r2SCAN+rVV10//rev-vdW-DF2 run on surface reaction CCCHCHCCHO(ads) + O(ads) → CCCHCHCCO(ads) + OH(ads) on Mo(111) (remark: the same calculation in rev-vdW-DF2 missed its lab check) finished: E_act vs. separately adsorbed reactants = 1.08 eV
HSE06 run on a vacancy of Ga in free-standing monolayer GaTe (remark: such values missed their lab check) finished: (-/2-) charge transition level above the VBM = 2.63 eV, (-/2-) charge transition level below the CBM = -0.46 eV, ε(-1/-2) − E_vac = -3.09 eV
transition-state theory on ωB97M-V//r2SCAN+rVV10 run on hydroxylated monoclinic ZrO2(-111), with 4.5 bridging OH per nm², H2O adsorbed on a full inhibitor layer of (dimethylamino)trimethylsilane (bound by SiMe3(NMe2) + H* → SiC3H9* + C2H7N; 3.0 per nm²), 1.33 nm² cell, gas at 10 Pa (remark: r2SCAN+rVV10 missed its lab check on layers' densities and losses) finished: log₁₀ of the equilibrium fractional surface coverage of the undissociated molecule at 250 °C, reactions excluded = -3.9
LDA run on P42/nmc-phase ZrO2 whose cation sites are 6.25% Gd and whose O sites are 1.56% vacant, the vacancies compensating the dopant, clamped to the polar phase's (111) plane at +1% biaxial strain, in its own lowest orientation, one quasi-random Zr30Gd2O63 cell (remark: not checked against measurements) finished: ε∞ (mean) = 5.49
r2SCAN ΔSCF run on sandwich of m-phase HfO2(010) between molybdenum (110) slabs (oxygen content raised by 5.6 atoms per nm²), O atom (bonded to 2 Hf at 2.01 to 2.16 Å and 1 Mo at 2.14 Å; 2.1 Å into the monoclinic HfO2(010) from the electrode's outer plane) in a stack (remark: atoms' shifts narrowly missed their lab check; one small model of the interface; the shift's zero is unsure by a few tenths of an eV) finished: oxygen 1s binding energy minus its average over the monoclinic HfO2(010) region 3 to 5.5 Å away from the metal = -1.05 eV
ωB97M-V/SMD//B3LYP-D4 with no outer waters run on [AlF2(OH)(H2O)3] species in an aqueous medium, octahedral, singlet finished: Al partial atomic charge (IAO) = 1.51 e, average net charge per F ligand from IAO population analysis = -0.70 e, OH ligand charge (IAO) = -0.65 e, ⟨q_IAO⟩ of the H₂O ligands = 0.18 e, intrinsic atomic orbital (IAO) charge of the most positive hydrogen = 0.440 e
PBEsol on HSE06 geometries run on wurtzite gallium nitride, Na_Ga center, charge +1, spin 3/2, about C3v symmetry, nucleus: Ga with 4 N at 1.91 to 1.96 Å, 3.35 Å from the atom with the most spin, mean of 3 alike finished: CQ(⁶⁹Ga) = -10.6 MHz, net unpaired spin inside the atomic Voronoi polyhedron = 0.001 electrons
r2SCAN + Landauer transport run on Rh/Ti/Rh via interface, fcc Rh(111) on both sides, with 7 atomic planes of hcp Ti(0001), listed from the bottom up, matched at 16:13:16 surface cells, strained by up to 1%, each crystal's close-packed rows turned from the last one's by 14° then 14°, the two leads twinned (remark: this method missed its lab check on sharp joins of pure metals; an idealized interface) finished: resistance-area product = 3.63 fΩ m², average probability of electron reflection = 89.0 %, specific Landauer conductance (per unit area) = 0.2453 ×10¹⁵ S/m²
harmonic transition-state theory on RPBE//rev-vdW-DF2 run on the reaction Al(CH3CH(CH2)CH3)(Me-amd)* → Al(CH3CH(CH2)CH3)* + Me-amd* on Al/Ni-terminated NiAl(110), Me-amd: N,N'-dimethylacetamidinate (remark: the saddle has no imaginary mode on a rigid slab) finished: log10 of the forward rate coefficient in s⁻¹ at 200 °C = 3.0, log10 of the forward rate coefficient in s⁻¹ at 300 °C = 4.5, log10 of the forward rate coefficient in s⁻¹ at 400 °C = 5.5, log10 of the backward rate constant in site⁻¹ s⁻¹ at 300 °C and unit coverages = 7.4
ωB97M-V/SMD//B3LYP-D4 with no outer waters run on [Ru(CH3N5)2(OH)2(H2O)2]⁺ in aqueous solution, octahedral, doublet, ligand bound by 2 ring N, protonated at ring N ×2; ligand, in any protonation state: 5-aminotetrazolate finished: Ru partial atomic charge (IAO) = 1.24 e, mean intrinsic atomic orbital charge per 5-aminotetrazolate ligand = 0.22 e, ⟨q_IAO⟩ of the H₂O ligands = 0.15 e, mean IAO partial charge on the OH ligands = -0.49 e, intrinsic atomic orbital (IAO) charge of the most positive hydrogen = 0.439 e, spin population on Ru = 0.86
B3LYP-D4/C-PCM with no outer waters run on monoanion [Pt(OH)5(H2O)]⁻ in water solution, octahedral, singlet finished: largest harmonic vibrational wave number ν̃ = 3781 cm⁻¹
LAK on r2SCAN geometries run on amorphous InGaZnO4 of low density (4.75 g/cm³), Ga atom (bonded to 4 O; 3.38 Å from the defect) at interstitial H (charge +1; as a hydroxyl; nearest metals Ga at 2.4 Å, Zn at 2.6 Å, Ga at 3.2 Å, In at 3.2 Å and Ga at 3.4 Å) (remark: such values missed their lab check; a learned potential made the glass; includes a lasting rearrangement of the glass) finished: ⁷¹Ga quadrupolar coupling constant C_Q = -17.4 MHz
ωB97M-V//r2SCAN+rVV10 run on a-SiO2 slab with 4.1 surface OH per nm², reaction C4H7O2* + H* → C3H8 + CO2* at a full inhibitor layer of butanoic acid (bound by nPrCOOH + OH* → C4H7O2* + H2O; 3.4 per nm²), 1.45 nm² cell (remark: r2SCAN+rVV10 missed its lab check on layers' densities and losses; a higher saddle may lie on the way; one patch of a glass that a learned potential made; the slab has a lower form) finished: activation energy barrier = 3.82 eV
ωB97M-V//r2SCAN+rVV10 run on NH2/fluorinated m-HfO2(-111) (18.3 F nm⁻²), coverage 0.76 per nm², intact (remark: not checked against measurements; the surface is metastable, as it has a lower form; a bond of the surface opens) finished: ΔE_ads (negative means binding) = -1.14 eV
HSE06 on r2SCAN geometries run on amorphous In-Ga-Zn oxide (In:Ga:Zn = 2:1:2), O atom (bonded to 1 In, 1 Ga and 2 Zn; 2.85 Å from the defect) at an O vacancy holding one H (charge +1; as H on metal; the missing O was bonded to 1 In, 1 Ga and 1 Zn; nearest metals Ga at 1.6 Å, Zn at 2.0 Å, In at 2.4 Å, Zn at 3.5 Å and Zn at 3.7 Å) (remark: such values missed their lab check; a learned potential made the glass) finished: nuclear quadrupole coupling constant C_Q of ¹⁷O = -3.18 MHz
RPBE//r2SCAN+rVV10 run on Cl/Ge(110), reaction H(g) + Cl* → HCl(g) (abstraction by a radical) at a surface Ge atom, 1.36 nm² cell (remark: not checked against measurements; includes the strain of a crowded layer) finished: pre-reaction adsorption energy, negative when bound = 0.03 eV, reaction energy from separated reactants to separated products = -2.05 eV, ΔE_rxn from the separated reactants to the adsorbed products, prior to desorption = -1.98 eV, energy of desorption of the gaseous product = -0.08 eV
CCSD(T)//ωB97X-D3(BJ) run on the gas-phase dissociative ionization e⁻ + SiHBrI2 → SiBrI2 + H⁺ + 2 e⁻ (remark: not checked against measurements) finished: 0 K thermochemical limit for the reaction = 17.21 eV
r2SCAN run on diamond cubic silicon, Sc_Si center, charge -1 (remark: its structure depends on the supercell's size) finished: Sc off-centering distance d_off = 0.05 Å
rev-vdW-DF2 run on cleavage of SiHN(CH3)2* into N(CH3)2* and SiH* on MnP-type RhSi(011) terminated by Si (axis convention b < a < c) (remark: this method missed its lab check; the top lies below the separated reactants or products) finished: transition-state energy relative to the adsorbed reactant = 0.55 eV
r2SCAN+rVV10 run on short-circuited TaC(111)/wz-AlN(0001)/TaC(111) heterostructure with each electrode terminated by its Ta plane, 8 cation planes thick, rock-salt TaC strained to fit the film, abrupt single-domain model (remark: the same calculation in HSE06 missed its lab check) finished: electron Schottky barrier height with polarization pointing away from the interface = 2.68 eV, electron SBH at the interface on the head side of the polarization vector = 1.80 eV, hole barrier Φh at the interface with negative bound polarization charge = 2.23 eV, hole Schottky barrier height with polarization pointing toward the interface = 3.10 eV
a collision-limit estimate on ωB97M(2)//PBE0-D3(BJ) run on gas-phase reaction WOF4(PH3) → WOF4 + PH3 (remark: not checked against measurements) finished: log10 of the upper limit to the high-pressure-limit rate constant (s⁻¹) at 200 °C = 11.0, log10 of the upper limit to the high-pressure-limit rate constant (s⁻¹) at 300 °C = 11.9, log10 of the upper limit to the high-pressure-limit rate constant (s⁻¹) at 400 °C = 12.5
PBEsol run on Zr5Pd9P7 in Amm2, orthorhombic, r2SCAN structure, axes a < c < b finished: a-axis ρ₀λ figure of merit in the constant-mean-free-path approximation = 53.6 ×10⁻¹⁶ Ω m², ρλ along the b axis at constant λ = 88.0 ×10⁻¹⁶ Ω m², ρ₀λ product along c (constant mean free path approximation) = 42.9 ×10⁻¹⁶ Ω m², ρ·λ (constant-MFP model, with ρ taken as 3/Tr σ) = 56.2 ×10⁻¹⁶ Ω m²
HISS run on O vacancy with added H near the amorphous Al2O3/amorphous InGa3Zn2O8 interface, 4.9 Å into the amorphous InGa3Zn2O8 from interface 1 (remark: one site in one model; not checked against measurements) finished: energy released on binding a free H atom, with the defect in charge state +1 both before and after = 3.03 eV, H binding energy with EF at the conduction band edge of a-InGa3Zn2O8 (free-atom reference, positive = bound) = 2.53 eV
RPA@PBEsol//r2SCAN+rVV10 run on initially bare bixbyite Y2O3(111), after adsorbing 0.5 HCl per nm², reaction HCl(g) → HCl(surface, split or whole), 1.94 nm² cell (remark: not checked against measurements) finished: mean ΔE_rxn from zero up to this coverage = -3.37 eV